1. GaAlAs2(11-20) [P3m1, no. 156], 6.0 Å thick film: HSE06@PBE calculated minimum direct energy gap 1.967 eV